{"formula": "Zr5Ga3", "case": "(101) film, about 7 Å thick, with In for the outermost Ga", "xc": "DFT-r2SCAN", "DOS within ~0.2 eV of EF [states/eV per atom]": 1.114}
{"formula": "(110)-oriented In2Ge surface", "sg": "Fm-3m", "case": "11.9 Å thick film", "xc": "WC", "DOS within ~0.2 eV of EF [states/eV per atom]": 0.564}
{"formula": "Bi5Se8", "sg": "F-43m", "case": "(001) surface, 11.9 Å film", "xc": "DFT (LDA)", "DOS within ~0.2 eV of EF [states/eV per atom]": 0.437}
{"formula": "Sc6Sn2O", "case": "film with its surfaces parallel to the (0001) planes, thickness: approx. 10 Å, indexing: ordered cell, substitution: Y for outermost Sc", "xc": "optB88-vdW", "DOS within ~0.2 eV of EF [states/eV per atom]": 1.296}
{"formula": "ScAl2Si2", "sg": "P-3m1", "xc": "r2SCAN+rVV10", "DOS within ~0.2 eV of EF [states/eV per atom]": 0.343}
{"formula": "Nb3Rh", "sg": "Fm-3m", "xc": "r2SCAN+SOC", "DOS within ~0.2 eV of EF [states/eV per atom]": 0.600, "average Fermi velocity [10⁵ m/s]": 3.827}
{"formula": "(001)-oriented WRh3 surface", "sg": "Pmmn", "case": "4.7 Å thick film", "xc": "r2SCAN+D3(BJ)+SOC", "DOS within ~0.2 eV of EF [states/eV per atom]": 1.374}
{"formula": "(11-20)-oriented NiAgCu5 surface", "sg": "R3m", "case": "5.2 Å thick film", "xc": "DFT-PBEsol", "DOS within ~0.2 eV of EF [states/eV per atom]": 0.586, "spin polarization near the Fermi level [%]": -33.50, "maximum local spin moment [μ_B]": 0.417}
{"formula": "(100)-oriented MoNi8 surface", "sg": "I4/mmm", "case": "11.2 Å thick film", "xc": "DFT-HSE06", "remark": "doubtful: the cells may be in different spin or electronic states, so their differences needn't come from the stated change", "DOS within ~0.2 eV of EF [states/eV per atom]": 0.626}
{"formula": "(110)-oriented Ta4WMo surface", "sg": "P4/mmm", "case": "4.5 Å thick film", "xc": "DFT-HSE06", "remark": "doubtful", "DOS within ~0.2 eV of EF [states/eV per atom]": 0.773}
{"formula": "(010)-oriented La2AgF8 surface", "sg": "C2/m", "case": "11.3 Å thick film", "xc": "DFT-PBEsol", "DOS within ~0.2 eV of EF [states/eV per atom]": 0.424}
{"formula": "(001)-oriented Ti2VCN2 surface", "sg": "I4/mmm", "case": "12.7 Å thick film", "xc": "DFT-HSE06", "DOS within ~0.2 eV of EF [states/eV per atom]": 0.347}
{"formula": "Mg4IrRh3", "sg": "R-3m", "case": "(10-10) surface, 6.3 Å film", "xc": "DFT-PBEsol", "DOS within ~0.2 eV of EF [states/eV per atom]": 0.922}
{"formula": "Zr4NiS8", "sg": "C2/m", "case": "(100) surface, 8.4 Å film", "xc": "DFT-r2SCAN", "DOS within ~0.2 eV of EF [states/eV per atom]": 0.395}
{"formula": "RuNi4Al5", "sg": "P4/m", "case": "(110) surface, 13.6 Å film", "xc": "DFT (LDA)", "DOS within ~0.2 eV of EF [states/eV per atom]": 0.450}
{"formula": "(001)-oriented TiCuB surface", "sg": "Cmcm", "case": "6.0 Å thick film", "xc": "DFT (LDA)", "DOS within ~0.2 eV of EF [states/eV per atom]": 0.680}
{"formula": "Rh2Pd7", "sg": "P-31m", "xc": "optPBE-vdW", "DOS within ~0.2 eV of EF [states/eV per atom]": 2.065}
{"formula": "Ag2In", "case": "film with its surfaces parallel to the (101) planes, around 8 Å thick, {610} surface in the parent cubic setting, substitutional Sn on the outermost In sites", "xc": "BEEF-vdW", "remark": "doubtful", "DOS within ~0.2 eV of EF [states/eV per atom]": 0.362}
{"formula": "(110)-oriented Y3ScIn4 surface", "sg": "P4/mmm", "case": "10.3 Å thick film", "xc": "DFT-PBEsol", "DOS within ~0.2 eV of EF [states/eV per atom]": 0.842}
{"formula": "(110)-oriented FeCuO surface", "sg": "P4/nmm", "case": "8.0 Å thick film", "xc": "DFT-HSE06", "remark": "not the ground state", "DOS within ~0.2 eV of EF [states/eV per atom]": 0.098, "spin polarization near the Fermi level [%]": 33.92, "maximum local spin moment [μ_B]": 3.723}
{"formula": "Ti3WNi2", "sg": "P4/mmm", "case": "(110) surface, 4.4 Å film", "xc": "DFT-r2SCAN", "remark": "doubtful", "DOS within ~0.2 eV of EF [states/eV per atom]": 1.215}
{"formula": "(110)-oriented La2IrPd surface", "sg": "Fm-3m", "case": "5.0 Å thick film", "xc": "DFT-HSE06", "DOS within ~0.2 eV of EF [states/eV per atom]": 0.491}
{"formula": "BaY3Ru", "sg": "P63/mmc", "case": "(10-10) surface, 13.4 Å film", "xc": "DFT-HSE06", "DOS within ~0.2 eV of EF [states/eV per atom]": 0.962}
{"formula": "(110)-oriented TiRh5Ga4 surface", "sg": "P4/mmm", "case": "4.2 Å thick film", "xc": "DFT-HSE06", "DOS within ~0.2 eV of EF [states/eV per atom]": 0.461}